Simulation summary

According to ωB97M-V/SMD//B3LYP-D4, the aqueous cleavage of the In-O bond of In(OH)2(H2O)-OZn(OH)(H2O)2 (a cluster model of an oxide of In, Ga, Zn or Sn, such as IGZO or ITO) by H3PO4 (1 M etchant, 3 more waters treated explicitly, bond from the metal to the incoming group forms first) (remark: this method missed its lab check; includes the metal's uptake of water; the metal may hold too few waters; forms with a further bridge, which can be much lower, were left out) has an electronic complexation energy (reactant complex minus separated reactants) of -135.1 kJ mol⁻¹, an electronic energy of the first transition state (In-O bond formation) relative to the separated reactants of -113.1 kJ mol⁻¹, a first-intermediate electronic energy (after the metal binds a new group other than water, before bond cleavage) referenced to the reactants at infinite separation of -161.1 kJ mol⁻¹, an electronic energy change from the isolated reactants to transition state 2 (hydrogen transfer) of -136.4 kJ mol⁻¹, an electronic energy of the second intermediate (bond intact, new non-water ligand on the metal) relative to separated reactants of -137.8 kJ mol⁻¹ and a ΔE_el of the In–O bond-breaking transition state TS3 vs. separated reactants of -126.7 kJ mol⁻¹.
According to HISS, oxygen vacancy in amorphous In–Ga–Zn–O (In:Ga:Zn = 4:2:3) (168-atom cell, configuration 2, Fermi energy at the conduction band edge, ½O2 reference) (remark: a learned potential made the glass; not checked against measurements) has a defect formation energy at the lowest-energy site, q = +2 of 2.57 eV and a defect formation energy at the lowest-energy site, q = 0 of 2.29 eV.
At the rev-vdW-DF2 level, Ti(cyclo[CCHCHCHCH])(N(CH3)2)3 adsorbed on Si-terminated TiSi(210) (axes b < c < a) (remark: this method missed its lab check) shows a ΔE_form (ref. Ti(s), CH4(g), NH3(g), H2(g)) of 7.27 eV.
At the r²SCAN+rVV10 level, AlCl3 on Ir(111) precovered with 0.25 ML O in fcc sites, (2×2) cell (coverage 0.98 × 10¹⁴ cm⁻², molecular state) (remark: not checked against measurements; counts from the monomer, though the vapour can be largely dimers) shows a ΔE_ads (negative means binding) of -2.33 eV.
At the transition-state theory on RPBE//r²SCAN+rVV10 level, the etch step (*O)3Si(CH3) + HCl(g) → (*O)3SiCl + CH4(g) (HCl replacing CH3) on amorphous SiO2 with 4.1 Si-CH3 per nm² (at the Si that starts bonded to O at 1.62, O at 1.64, O at 1.67 and C at 1.85 Å, whose 1.85 Å bond breaks, 1.45 nm² cell) (remark: r2SCAN+rVV10 missed its lab check on barriers; may include the release of crowding strain; one patch of a glass that a learned potential made; one site of one small amorphous model) shows a log10 of the reaction rate per free site in s⁻¹ from the gas phase at 1 Torr and 25 °C of -31.7, a log10 of the reaction rate per free site in s⁻¹ from the gas phase at 1 Torr and 250 °C of -17.0 and a log10 of the reaction rate per free site in s⁻¹ from the gas phase at 1 Torr and 600 °C of -9.1.
According to PBEsol, C on O's site in a stack of amorphous HfO2 between TaN(001) electrodes with 4.8 more O per nm² (2.0 angstrom from the electrode's outer atomic plane at interface no. 1, bonding partners 2 Hf and 1 Ta, 8.0×10¹³ per square centimetre) (remark: one site in one model; only its sign was checked against measurements) has an electron barrier shift (positive for an increase in effective work function) of 0.08 eV.
According to ωB97M-V//ωB97X-D3(BJ), the gas-phase dissociative ionization e⁻ + YCl2(NHMe) → YCl(NHMe)⁺ + Cl + 2 e⁻ (remark: not checked against measurements) has a thermodynamic threshold energy at 0 K of 11.31 eV.
At the PBE0-D3(BJ)//ωB97X-D3(BJ) level, the gas-phase dissociative electron attachment e⁻ + BH2(SMe) → BH2⁻ + SMe (remark: not checked against measurements; a ground state's spin is unsure) shows a thermodynamic threshold energy at 0 K of 4.32 eV.